Calculated properties

At the LDA on r2SCAN+rVV10 geometries level, a free-standing ZrO2 slab (parent phase: polar orthorhombic Pca21, orientation: (100), cation layers: 6) (polar axis c, 1×2 cell, bare, doped with 1 Sr for Zr and 1 O vacancy per 51 Å² cell, dopants in the middle layers) (remark: not checked against measurements; the doped film is only metastable) shows a dopant solution energy (rocksalt SrO consumed, monoclinic ZrO2 formed) of 1.007 eV per Sr and a magnitude of the dopant-induced change in the vacuum potential step across the slab of 0.46 eV.
According to LDA on r2SCAN+rVV10 geometries, an unsupported 6-cation-layer Hf0.5Zr0.5O2 (-111) slab cleaved from the monoclinic P21/c phase (Hf and Zr in alternate planes, bare, doped with 1 Sr for Hf and 1 O vacancy per 44 Å² cell, dopants in the second cation layer) (remark: not checked against measurements; includes a move of the O vacancy to the surface) has a dopant solution energy (rocksalt SrO consumed, monoclinic HfO2 formed) of 0.650 eV per Sr and a change in E_vac(dopant side) − E_vac(far side) due to doping of -0.59 eV.